We ran r2SCAN molecular dynamics on the recoil ejection of H from the surface of H-terminated Si0.5Ge0.5(100)-(2×1) (one H per dimer atom) after addition of 0.8 HCl per nm² (single recoil event of 3.327 eV, H knocked outward at 0° to the surface normal, starting 0.41 Å below the highest atom, 1 H-Ge bond to the substrate, 1.22 nm² supercell at 0 K) and found that its upward displacement of the H atom at 2.26 fs is 0.53 Å, its upward displacement of the H atom at 5.26 fs is 1.05 Å, its upward displacement of the H atom at 9.74 fs is 1.56 Å and its upward displacement of the H atom at 16.1 fs is 2.06 Å.